DFT results

PBE predicts that BaCrCl4 (I4_1/a, tetragonal) has a density of 3.09 g/cm³ and a cohesive energy of 3.68 eV/atom.